The (11-20) surface of CdHgTe2 (R3m) (9.4 Å film) was studied in HSE06 hybrid DFT, where its calculated smallest valence-to-conduction band gap at the same k-point equals 1.617 eV. a (11-20)-oriented trigonal Br3Cs2Na surface (#164) (4.7-Å-thick slab) was studied in GGA-PBEsol, where its calculated smallest valence-to-conduction band gap at the same k-point equals 4.144 eV. Within DFT-LDA, a (010)-oriented monoclinic MoO6TiZn surface (#8) (5.5-Å-thick slab) is found to have a calculated smallest valence-to-conduction band gap at the same k-point of 2.162 eV. Within GGA-PBE, the (11-20) surface of Ga2AsBi (P3m1) (6.5 Å film) is found to have a calculated smallest valence-to-conduction band gap at the same k-point of 0.708 eV.